Calculated properties

Q: What does r2SCAN-D4//ωB97X-D3(BJ) give for the gas-phase ion-pair formation e⁻ + GeMe3(SMe) → GeMe3⁺ + SMe⁻ + e⁻ (remark: not checked against measurements)?
A: The E_th (thermochemical, 0 K) is 7.90 eV.

Q: What does B2GP-PLYP-D3(BJ)//ωB97X-D3(BJ) give for the gas-phase dissociative ionization e⁻ + CuCp → Cu⁺ + Cp + 2 e⁻ (remark: not checked against measurements)?
A: The E_th (thermochemical, 0 K) is 10.19 eV.

Q: What does B2GP-PLYP-D3(BJ)//ωB97X-D3(BJ) give for the gas-phase dissociative ionization e⁻ + AlMe2(iPr) → AlMe2 + iPr⁺ + 2 e⁻ (remark: not checked against measurements)?
A: The E_th (thermochemical, 0 K) is 10.33 eV.

Q: What does B2GP-PLYP-D3(BJ)//ωB97X-D3(BJ) give for the gas-phase ion-pair formation e⁻ + GeEtCl → GeEt⁺ + Cl⁻ + e⁻ (remark: not checked against measurements)?
A: The E_th (thermochemical, 0 K) is 7.45 eV.